DFT results

Compound & Space group & Case & Theory & Remark & Result \\
\hline
adsorbate-free Co(0001) surface & - & ordered monolayer of the thiol C12H10S (R-SH → RS* + ½ H2, R = biphenyl-4-yl), packing density 4.76 molecules/nm², 2 per supercell & rev-vdW-DF2 & - & mean molecule–substrate bond count 3 per molecule; average adsorbate–substrate bond length d(S–Co) 2.21 Å \\
diamond cubic Si & Fd$\bar{3}$m & Fe-In pair ($\mathrm{Fe_{i}}$–$\mathrm{In_{Si}}$), μ$_{tot}$(q = +1) = 4 μB, μ$_{tot}$(q = 0) = 3 μB & r2SCAN & one charge would lose its carrier to a band; such barriers missed their lab check, and real ones can be far lower & classical barrier for hole capture at charge state 0 (configuration-coordinate diagram) 0.07 eV \\
4H-SiC & P63mc & Ga on Si's site next to interstitial H, on the quasi-cubic site of Si, net spin 1 μB at charge -1 and 0 μB at charge -2 & r2SCAN & one charge is never the lowest (negative U); the pair isn't bound at some charges & mass-weighted lattice relaxation ΔQ between the -1 and -2 charge states 1.07 amu^½ Å; maximum atomic displacement between charge states -1 and -2 0.19 Å \\
As$_{2}$Se$_{3}$ in the amorphous state & - & reaction Se-Se + HCl → Se-Cl + H-Se of one molecule with one Se-Se bond, 2 typical bonds, averaged & PBE0-D3(BJ) on r²SCAN+rVV10 geometries & barely checked against measurements; a learned potential made the glass; probably about 0.2 eV too low, to judge by coupled cluster on molecules; many such bonds gave no path; at some sites a higher saddle may lie on the way & saddle-point energy (isolated molecule + pristine glass taken as zero) 1.33 eV; E$_{act}$ with respect to the molecule's most favorable state next to the bond 1.62 eV \\
intermediate complex in the ligand exchange MoO$_{2}$I$_{2}$ + BCl$_{3}$ → MoO$_{2}$ClI + BCl$_{2}$I in the gas phase & - & singlet, with both the reactant and the product bonds & r²SCAN-D4//ωB97X-D3(BJ) & not checked against measurements & H(298 K) − ΣH(free reactants, 298 K) 49.5 kJ mol⁻¹ \\
N$_{2}$H$_{4}$* → NH$_{2}$NH* + H* on Ru(0001) precovered with 1.3 dmpd nm⁻² & - & 1.59 nm² cell, dmpd: 2,4-dimethylpentadienyl & RPBE//rev-vdW-DF2 & - & activation energy from the adsorbed reactant 0.86 eV; E$_{a}$,rev (from separately adsorbed products) 1.44 eV \\
adsorbate-free Ni(111) surface & - & ordered monolayer of the amine C8H19N (R-NH2 → RNH2*, R = octyl), packing density 3.85 molecules/nm², 1 per supercell & BEEF-vdW on rev-vdW-DF2 geometries & this kind of calculation missed its lab check; such changes were mostly too negative & change in work function after coating (Δφ) -2.63 eV \\
reaction RhCl(CO)2* → Rh(CO)2* + Cl* on Si-terminated MnP-type RhSi(011) (axes b < a < c) precovered with 7.6 CH3 per nm² & - & surface cell area 1.58 nm² & harmonic transition-state theory on optB88-vdW//rev-vdW-DF2 & the same calculation in rev-vdW-DF2 missed its lab check on clean surfaces' barriers; the surface itself rearranges; the layer rearranges into a higher form than its reference, and a lower one may exist; the barrier may be too high, as the path starts above the reactants' lowest state; the search may have missed a lower arrangement of the layer; may be too fast, as any rise to the separated fragments isn't counted & log10 of the rate constant of the forward reaction in s⁻¹ at 200 °C 7.4; log10 of the rate constant of the forward reaction in s⁻¹ at 300 °C 8.4; log10 of the rate constant of the forward reaction in s⁻¹ at 400 °C 9.2 \\